Calculated properties

Crystal  Space group  Theory  Remark  Long-wavelength LO phonon frequency ω_LO [1/cm]  lab value
YLF (LiYF₄)  -  PBE0  the highest of several in any direction  576  -
1T-ZrS₂  -  LDA  the highest of several in any direction  347  -
delafossite CuCrO₂  -  r2SCAN+U  the highest of several in any direction; with HSE06's ε∞  771  -
NdGaO3  Pnma  r2SCAN  the highest of several in any direction  654  -
HgCl  I4/mmm  r2SCAN  the highest of several in any direction  282  -
Mn₃O₄  I4₁/amd  HSEsol  the highest of several in any direction  734  -
wurtzite BeO  P63mc  r2SCAN  the highest of several in any direction  1112  zone-centre LO phonon = 1085 cm⁻¹ (wurtzite, single crystal, A1)
pyrophanite (MnTiO₃)  -  PBE+D3  D3 may have made this false; the highest of several in any direction  664  -